First-principles data

When LaYAg₂ [Fm-3m, #225] is calculated with PET-OMat-S (machine-learned potential), the longitudinal acoustic velocity (polycrystalline average) is 3.313 km s⁻¹, the isotropic aggregate VS is 1.488 km s⁻¹ and the θD from elastic constants is 168.1 K. When Mg2ZnAs2 [P3m1] is calculated with EV93, the median photon energy of the optical transitions is 3.667 eV. We ran WC on Ti₄CrMoCo₂ [P4/mmm, #123] (1 + 1 superlattice) (remark: doubtful: it includes the strain energy of another functional's geometry) and found that its enthalpy of formation is -0.23 eV/atom. When MnCu₄ZnInGa [P4mm, #99] (2 + 2 superlattice) is calculated with r2SCAN, the net spin moment is 0.48 Bohr magnetons per atom.